Computed values

r²SCAN predicts that RuCo5Cu2 in Immm has a net magnetization of 1.35 Bohr magnetons per atom.
SCAN+rVV10 gives a neutral Be vacancy (V_Be) (site 1 of 2) in Be2Cd2Zn3S7 in Cm (42-atom cell) (remark: doubtful: the moment doesn't fit the electron count, so bands are partly filled on this k-mesh) a total magnetic moment per cell of 1.419 μB and a largest atomic spin magnetic moment of 0.276 μB.
MACE-MPA-0 (machine-learned potential) predicts that the (001) surface plane of Ti2W2C3 in C2/m (5.1 Å film) has an E_surf of 2.83 J/m2.
vdW-DF3-opt1 predicts that PdPtAg7 in P-6 (remark: doubtful: it includes the strain energy of another functional's geometry) has an excess enthalpy over a mechanical mixture of P-62m Pd2Ag7 and P-62m Pt2Ag7 of -0.477 meV atom⁻¹.
r²SCAN gives the (100) surface plane of HfPtPd2 in I4/mmm (5.9 Å film) an electronic DOS in a window of about ±0.2 eV centered on the Fermi energy of 0.479 states/eV per atom.
HISS+SOC gives the (100) surface plane of SrLaSi4 in I-4m2 (8.7 Å film) a theoretical band gap of 0.00 eV.
r²SCAN predicts that Ge substituting for Ga (Ge_Ga) (8-fold site) in La2YPt4Ga3 in C222 (1 in 9) (remark: doubtful) has a substitutional energy of -0.10 eV.
PBEsol predicts that BaZn2Al in R-3m has an electronic DOS in a window of about ±0.2 eV centered on the Fermi energy of 0.649 states/eV per atom, an average electron speed at the Fermi level of 4.967 10⁵ m/s, a Hill shear modulus of 21.87 GPa, a VRH Young's modulus of 56.38 GPa, an elastic stiffness coefficient c11 of 91.75 GPa and an elastic stiffness coefficient c12 of 33.89 GPa.